Calculated properties

Within DFT-r2SCAN, the O vacancy neighboring the O vacancy in Si2N2O in Cmc2_1 (charge -2) (remark: such values missed their lab check) is found to have an initial-state N 1s core-level binding energy shift relative to the pristine crystal for an atom 2.0 Å from the defect center of -1.43 eV, an initial-state N 1s core-level binding energy shift relative to the pristine crystal for an atom 2.1 Å from the defect center of -1.72 eV, an initial-state N 1s core-level binding energy shift relative to the pristine crystal for an atom 2.6 Å from the defect center of -1.37 eV, an initial-state N 1s core-level binding energy shift relative to the pristine crystal for an atom 2.7 Å from the defect center of -1.48 eV, a N 1s binding energy shift from the defect-free crystal in the initial-state approximation, for one atom 3.1 Å from the defect centre (lower value of 2 site types at this distance) of -1.15 eV and an initial-state N 1s core-level shift (CLS, binding-energy scale) from pristine bulk for one atom in the shell 3.1 Å from the defect center, higher in value of the shell's 2 site classes of -1.05 eV. The N vacancy neighboring B incorporated on the Si sublattice in beta-Si3N4 (charge 0, on the N site with 3 Si at 1.73 Å) was studied in DFT-r2SCAN (remark: such values missed their lab check), where its initial-state N 1s core-level binding energy shift relative to the pristine crystal for an atom 3.8 Å from the defect center equals -0.16 eV and its initial-state N 1s core-level binding energy shift relative to the pristine crystal for an atom 3.9 Å from the defect center equals -0.15 eV.